Simulation summary

CuAl2-type CrSb2, no spin | rSCAN | electronic density of states near the Fermi level (within about 0.4 eV): 0.992 states/eV per atom
ZrTa5C6 (space group P-3m1) | PBEsol | electronic density of states near the Fermi level (within about 0.4 eV): 0.296 states/eV per atom
LuPSb (space group No. 5), on the lattice of LuSbAs | PBEsol | electronic density of states near the Fermi level (within about 0.4 eV): 0.290 states/eV per atom
VCoSi (space group Amm2), +3% biaxial strain in the (001) plane | PBEsol | electronic density of states near the Fermi level (within about 0.4 eV): 1.022 states/eV per atom | mean in-plane normal stress in the tension-positive convention: 12.22 GPa
Sb2Zn (space group No. 205) | LDA | electronic density of states near the Fermi level (within about 0.4 eV): 0.495 states/eV per atom
NbS3Se2Ta2Te3W (space group No. 156) | RPBE | electronic density of states near the Fermi level (within about 0.4 eV): 0.615 states/eV per atom
Mo3S7SeV (space group No. 156), -0.5% biaxial strain in the (0001) plane | LDA | electronic density of states near the Fermi level (within about 0.4 eV): 0.225 states/eV per atom | largest single-site spin moment (m_max): 0.003 Bohr magnetons
C4Ta3V (space group No. 12), R-3m order | LAK | electronic density of states near the Fermi level (within about 0.4 eV): 0.355 states/eV per atom
Al8Co2FeIr (space group No. 123), at 4 GPa | PBEsol | electronic density of states near the Fermi level (within about 0.4 eV): 0.555 states/eV per atom
TiPtNi2Si8 (space group Cmmm) | LDA (VWN) | electronic density of states near the Fermi level (within about 0.4 eV): 0.419 states/eV per atom
Al8Mn4Sc (space group No. 139) | PBE | electronic density of states near the Fermi level (within about 0.4 eV): 0.664 states/eV per atom
ZrVSe4 (space group Pc), +0.8% biaxial strain in the (001) plane | LDA | electronic density of states near the Fermi level (within about 0.4 eV): 0.393 states/eV per atom | electron spin polarization in an energy window around EF: 70.94 % | largest single-site spin moment (m_max): 1.474 Bohr magnetons | elastic strain energy: 0.976 meV per atom | mean in-plane normal stress in the tension-positive convention: 0.958 GPa
Au4In7Sb (space group No. 38), at 1 GPa | PBEsol | electronic density of states near the Fermi level (within about 0.4 eV): 0.320 states/eV per atom
Si2CGe (space group P3m1), at 16 GPa | LDA | electronic density of states near the Fermi level (within about 0.4 eV): 0.242 states/eV per atom
Hf2ZrNbO8 (space group Pmm2), -1% biaxial strain in the (001) plane | revPBE (remark: doubtful: the average over energy may be far from the value at the Fermi level itself, and can even change the other way) | electronic density of states near the Fermi level (within about 0.4 eV): 0.262 states/eV per atom
IPSb2 (space group No. 156), at 4.5 GPa | r²SCAN+D3(BJ) | electronic density of states near the Fermi level (within about 0.4 eV): 0.371 states/eV per atom
Nb3AsP2 (space group Cm), +4.5% biaxial strain in the (001) plane | PBE | electronic density of states near the Fermi level (within about 0.4 eV): 0.311 states/eV per atom
Zr2Ta5C7 (space group C2/m), -1.6% uniaxial strain along [001] | PBEsol | electronic density of states near the Fermi level (within about 0.4 eV): 0.287 states/eV per atom | elastic strain energy: 5.300 meV per atom | uniaxial tensile stress (negative in compression): -9.472 GPa
Hf3Ni2Si3 (space group No. 63), -3% biaxial strain in the (001) plane | r²SCAN | electronic density of states near the Fermi level (within about 0.4 eV): 0.481 states/eV per atom
Ru3IrO8 (space group C2/m), +1.5% biaxial strain in the (001) plane | PBE | electronic density of states near the Fermi level (within about 0.4 eV): 0.556 states/eV per atom
HgInO (space group No. 47), at 15 GPa | LAK | electronic density of states near the Fermi level (within about 0.4 eV): 0.336 states/eV per atom
C2HfNb (space group No. 227) | PBE | electronic density of states near the Fermi level (within about 0.4 eV): 0.304 states/eV per atom | total energy with respect to the R-3m-ordered phase: -0.555 meV per atom
B4Rh5 (space group No. 194), -1.5% uniaxial strain along [11-20] | r²SCAN (remark: doubtful) | electronic density of states near the Fermi level (within about 0.4 eV): 0.313 states/eV per atom
Pt2SeTe3 (space group No. 1) | PBEsol | electronic density of states near the Fermi level (within about 0.4 eV): 0.346 states/eV per atom
BSiSnZr6 (space group No. 189) | LDA (remark: doubtful) | electronic density of states near the Fermi level (within about 0.4 eV): 0.744 states/eV per atom
HfW2N3 (space group P2/m), at 10 GPa | optB88-vdW | electronic density of states near the Fermi level (within about 0.4 eV): 0.526 states/eV per atom
Co3P4Rh3Sc (space group No. 6), -3.6% uniaxial strain along [010] | LDA | electronic density of states near the Fermi level (within about 0.4 eV): 0.596 states/eV per atom
Nb2S3Se (space group No. 187), P-6m2 order with 15% unlike pairs | PBE+D3(BJ) (remark: doubtful) | electronic density of states near the Fermi level (within about 0.4 eV): 0.697 states/eV per atom
ReTeMoO9 (space group Amm2) | r²SCAN (remark: doubtful) | electronic density of states near the Fermi level (within about 0.4 eV): 0.041 states/eV per atom
C7Nb5Ta2 (space group No. 12) | PBE | electronic density of states near the Fermi level (within about 0.4 eV): 0.352 states/eV per atom
W4SeTe7 (space group Pm), +3% biaxial strain in the (001) plane, other dimensions held | PBE+D3(BJ) | electronic density of states near the Fermi level (within about 0.4 eV): 0.319 states/eV per atom | mean in-plane normal stress in the tension-positive convention: 5.302 GPa
PdSi8Ti7 (space group No. 6) | r²SCAN | electronic density of states near the Fermi level (within about 0.4 eV): 0.526 states/eV per atom